r2SCAN meta-GGA predicts that Pt5Mg6 (No. 65) has an average partial charge on magnesium by Bader partitioning of 1.60 e and an average partial charge on platinum by Bader partitioning of -1.92 e. r2SCAN meta-GGA gives lithium orthothioborate (No. 62) an average partial charge on lithium by Bader partitioning of 0.89 e, an average partial charge on boron by Bader partitioning of 1.75 e and an average partial charge on sulfur by Bader partitioning of -1.48 e. r2SCAN meta-GGA gives SnAu7Sr2 (No. 115) an average partial charge on strontium by Bader partitioning of 1.49 e, an average partial charge on gold by Bader partitioning of -0.51 e and an average partial charge on tin by Bader partitioning of 0.59 e. r2SCAN+U predicts that MgV3O13P3 (No. 4) has an average partial charge on magnesium by Bader partitioning of 1.80 e, an average partial charge on vanadium by Bader partitioning of 2.02 e, an average partial charge on phosphorus by Bader partitioning of 3.89 e and an average partial charge on oxygen by Bader partitioning of -1.50 e. r2SCAN+rVV10 gives P2S5 (C2/c) an average partial charge on phosphorus by Bader partitioning of 1.64 e and an average partial charge on sulfur by Bader partitioning of -0.66 e. r2SCAN meta-GGA gives In8Au2Rh3 (No. 65) an average partial charge on rhodium by Bader partitioning of -0.83 e, an average partial charge on gold by Bader partitioning of -1.05 e and an average partial charge on indium by Bader partitioning of 0.58 e. r2SCAN meta-GGA gives Ag4CuCa5 (No. 123) an average partial charge on calcium by Bader partitioning of 1.32 e, an average partial charge on copper by Bader partitioning of -1.34 e and an average partial charge on silver by Bader partitioning of -1.32 e. r2SCAN+rVV10 gives potassium pyruvate (No. 14) an average partial charge on potassium by Bader partitioning of 0.88 e, an average partial charge on hydrogen by Bader partitioning of 0.07 e, an average partial charge on carbon by Bader partitioning of 0.90 e and an average partial charge on oxygen by Bader partitioning of -1.26 e. r2SCAN meta-GGA gives Pt3Rh2Mn (No. 15) an average partial charge on manganese by Bader partitioning of 1.01 e, an average partial charge on rhodium by Bader partitioning of 0.10 e and an average partial charge on platinum by Bader partitioning of -0.41 e. r2SCAN+rVV10 gives BiSr2F (No. 64) an average partial charge on strontium by Bader partitioning of 1.45 e, an average partial charge on bismuth by Bader partitioning of -1.99 e and an average partial charge on fluorine by Bader partitioning of -0.90 e. r2SCAN+U predicts that Zn3Fe2Se6O18 (No. 14) has an average partial charge on zinc by Bader partitioning of 1.41 e, an average partial charge on iron by Bader partitioning of 1.98 e, an average partial charge on selenium by Bader partitioning of 2.10 e and an average partial charge on oxygen by Bader partitioning of -1.16 e. r2SCAN meta-GGA predicts that Ba2In3Ge (Cm) has an average partial charge on barium by Bader partitioning of 1.18 e, an average partial charge on indium by Bader partitioning of -0.45 e and an average partial charge on germanium by Bader partitioning of -1.02 e. r2SCAN meta-GGA gives Sn4Zn3RhBa2 (No. 115) an average partial charge on barium by Bader partitioning of 1.25 e, an average partial charge on rhodium by Bader partitioning of -0.84 e, an average partial charge on zinc by Bader partitioning of -0.13 e and an average partial charge on tin by Bader partitioning of -0.32 e. r2SCAN meta-GGA predicts that MoO2-type technetium dioxide has an average partial charge on technetium by Bader partitioning of 2.10 e and an average partial charge on oxygen by Bader partitioning of -1.05 e. r2SCAN meta-GGA gives PuRhHgO6 (No. 163) an average partial charge on mercury by Bader partitioning of 1.27 e, an average partial charge on rhodium by Bader partitioning of 1.48 e, an average partial charge on plutonium by Bader partitioning of 2.67 e and an average partial charge on oxygen by Bader partitioning of -0.90 e. r2SCAN meta-GGA gives Zn3LaSr2 (No. 65) an average partial charge on strontium by Bader partitioning of 1.24 e, an average partial charge on lanthanum by Bader partitioning of 1.15 e and an average partial charge on zinc by Bader partitioning of -1.21 e.